According to DFT (r2SCAN), Mo replacing Mn (Mo_Mn) (14-fold site) in Ti-Mn-Ir-Al compound TiMn3Ir2Al2 (P-4m2) (1-in-12 replacement) (remark: doubtful) has a density of electronic states g(E) within roughly 0.4 eV on either side of the Fermi level of 0.668 states/eV per atom, a spin polarisation of the electronic states near the Fermi level of -41.81 %, a total magnetization of the cell of 35.77 μB and a largest local spin magnetic moment μ_spin of 3.525 μB.
At the BEEF-vdW level, CaMnCl4 (P2/m) (remark: doubtful: it includes the strain energy of another functional's geometry) shows a formation energy per atom of -1.91 eV per atom.
According to hybrid DFT (HSE06), the (110) surface plane of Sr-Ca-Ag compound SrCaAg (C2/m) (slab thickness = 12.1 Å) has a calculated band gap Eg of 0.00 eV.
According to PET-OMat-S (machine-learned potential), MgHf4InN2 (magnesium hafnium indium nitride) (P-6m2) has a volume of 17.2 Å³/atom.
According to DFT (PBEsol), a neutral vacancy on the Te sublattice (V_Te) (site 6 of 8) in a sheet of Zr2TiPdTe8 (zirconium titanium palladium telluride) (36-atom supercell, referenced to the pure elements) has a formation energy of 2.29 eV.
According to hybrid DFT (HSE06), the (010) surface plane of Pt5NiGe4 (platinum nickel germanide) (Amm2) (slab thickness = 3.5 Å) has an ionization energy of 5.09 eV.
At the SevenNet-0 (machine-learned potential) level, neutral antisite B on the Si sublattice (B_Si) in T2-Ta5B2Si (32-atom supercell, referenced to the pure elements) shows a formation energy of 0.99 eV.
At the DFT (r2SCAN) level, Y3CBi (10-10) (P63/mmc) (slab thickness = 17.5 Å) shows a density of electronic states g(E) within roughly 0.2 eV on either side of the Fermi level of 0.866 states/eV per atom.
According to r2SCAN+rVV10, neutral antisite Mn on the Si sublattice (Mn_Si) in WMn2Si (tungsten manganese silicide) (P4/mmm) (32-atom supercell, referenced to the pure elements) has a formation energy of 0.79 eV.
At the hybrid DFT (HSE06) level, the (11-20) surface plane of Ti-Ru-Zn compound Ti3Ru4Zn (R-3m) (slab thickness = 6.4 Å) shows a work function of 4.58 eV.
At the HSE12s level, the (101) surface plane of Zr-Nb-Mn compound ZrNb4Mn5 (P4/mmm) (slab thickness = 6.0 Å) shows a calculated band gap Eg of 0.00 eV.
At the DFT (PBEsol) level, Pd3AuSn6 (R-3m) shows a lowest zone-centre optic mode frequency (negative when imaginary) of 39.34 cm^-1.
At the DFT (r2SCAN) level, Ga replacing Al (Ga_Al) (next to 3 Al, 3 Co, 3 Cu and 2 Ir) in Ir-Co-Cu-Al compound IrCo2Cu2Al5 (C2/m) (1-in-15 replacement) shows a substitution energy E_sub of 0.49 eV.
At the DFT (PBEsol) level, Ti replacing Zr (Ti_Zr) (site 4 of 4) in Zr5Te6 (zirconium telluride) (P-3m1) (1-in-15 replacement) shows a substitution energy E_sub of 0.54 eV.
At the r2SCAN-L level, Cu2InAlSe4 (copper indium aluminum selenide) (I-42m) shows a calculated widest gap in the density of states around EF of 0.304 eV and a calculated HOMO-LUMO energy gap ΔEHL of 0.304 eV.
At the MS1 level, Sr2NiSi3 (Pmm2) shows a density of electronic states g(E) within roughly 0.4 eV on either side of the Fermi level of 0.373 states/eV per atom.
At the hybrid DFT (HSE06) level, KGeO6I (11-20) (P312) (slab thickness = 7.6 Å) shows a mean nearest-neighbor separation of 1.894 Å, a film thickness measured between the outermost atomic centers of 7.528 Å and a smallest interatomic separation of 1.651 Å.
According to hybrid DFT (HSE06), Ti4Fe2As3 (titanium iron arsenide) (Amm2) (remark: doubtful: it includes the strain energy of another functional's geometry) has a formation energy per atom of -0.75 eV per atom.
At the HISS level, Pb replacing Sb (Pb_Sb) in a sheet of CoSb2O3Br2 (25% Pb doping) (remark: not the ground state) shows a calculated HOMO-LUMO energy gap ΔEHL of 2.516 eV, a total magnetization of the cell of 7 μB and a largest local spin magnetic moment μ_spin of 3.054 μB.
At the hybrid DFT (HSE06) level, Sn replacing Ta (Sn_Ta) in Ba2CoTaO6 (barium cobalt tantalum oxide) (Fm-3m) (1-in-4 replacement) shows a total magnetization of the cell of 0.985 μB and a largest local spin magnetic moment μ_spin of 0.117 μB.
According to DFT (PBEsol), Ge substituting for Sb in Sr2ZnSb2 (Ibam) (1 in 12) (remark: doubtful: it relaxed to a cell whose proportions differ from the given one's by over 8%) has a density of electronic states g(E) within roughly 0.4 eV on either side of the Fermi level of 0.251 states/eV per atom.
At the HISS level, MgCd3SeTe3 (P3m1) shows a calculated band gap Eg of 1.72 eV.
According to hybrid DFT (HSE06), the (110) surface of MgTaRh2 (P4/mmm) (10.7 Å film) has a density of electronic states g(E) within roughly 0.2 eV on either side of the Fermi level of 0.478 states/eV per atom.
According to MVS, Bi replacing Ti (Bi_Ti) in Ruddlesden–Popper Ti2Sr3O7 (1-in-8 replacement) (remark: doubtful: the moment doesn't fit the electron count, so bands are partly filled on this k-mesh) has a calculated widest gap in the density of states around EF of 1.876 eV and a calculated HOMO-LUMO energy gap ΔEHL of 0.000 eV. Measurements on undoped Ti2Sr3O7 (layered perovskite, I4/mmm) find a band gap of 3.2 eV.
According to DFT (PBEsol), the (110) surface of MgLaYAl (F-43m) (7.9 Å film) has a surface energy of 1.06 J/m².
According to DFT (PBEsol), scandium monogermanide (Pnma) has a density of electronic states g(E) within roughly 0.4 eV on either side of the Fermi level of 0.495 states/eV per atom.
At the DFT (r2SCAN) level, a neutral vacancy on the Cr sublattice (V_Cr) in Cr-Al compound CrAl (P4/nmm) (32 atoms per supercell) (remark: doubtful) shows an average nearest-neighbor outward relaxation at the defect site of -0.045 Å and a max. displacement of host atoms of 0.129 Å.
At the PBEsol+DMFT level, the Pt-Pd-Ni compound Pt2PdNi3 (P3m1) shows a largest screened d-shell local moment in the paramagnetic phase of 0.546 μB, a maximum instantaneous local moment of a d shell of 1.064 μB and an effective mass enhancement of 2.300.
At the PBEsol+DMFT level, ScRuCo2C (scandium ruthenium cobalt carbide) (P4/mmm) shows a largest screened d-shell local moment in the paramagnetic phase of 0.355 μB, a maximum instantaneous local moment of a d shell of 1.486 μB and an effective mass enhancement of 1.716.
At the DFT (r2SCAN) level, the (100) surface plane of IrPt2B2 (iridium platinum boride) (C2/m) (slab thickness = 12.1 Å) shows a work function of 5.23 eV.
At the HISS level, the (11-20) surface plane of Pb2CdSnTe4 (lead cadmium tin telluride) (R3m) (slab thickness = 11.2 Å) shows a calculated band gap Eg of 1.15 eV.
At the DFT (PBEsol) level, a thin (100)-oriented layer of Rh-Ni compound Rh4Ni5 (approx. thickness: 8 Å, orientation: {110} (parent cubic basis)) shows a net magnetic moment μ of 0.61 μB per atom.